Q: What does r2SCAN+U give for LiV2OF7 (Imm2)?
A: The formation energy is -2.9 eV per atom.